First-principles data

Task: estimate the DFT (PBEsol) result for the (10-10) surface of Pd2Bi in P-62m (20.0 Å film).
Answer: work function Φ 4.48 eV

Task: estimate the DFT (PBEsol) result for a neutral vacancy on the magnesium sublattice (VMg) in MgCdZnS3 in Cm (36-site supercell, all Δμ = 0 relative to the elemental phases).
Answer: energy of formation 5.71 eV

Q: What does DFT (r2SCAN) give for a neutral vacancy on the scandium sublattice (VSc) (site 1 of 3) in Sc3InGa2N6 in Amm2 (supercell of 24 atoms)?
A: The average nearest-neighbor outward relaxation at the defect site is 0.124 angstrom and the maximum host-atom displacement Δr_max is 0.260 angstrom.

Q: What does hybrid DFT (HSE06) give for a thin (10-10)-oriented layer of Ni2InGa2 (ca. 11 Å thick, in the ordered crystal's own setting, outermost Ga sites occupied by Al)?
A: The DOS within ~0.2 eV of EF is 0.354 states/eV per atom.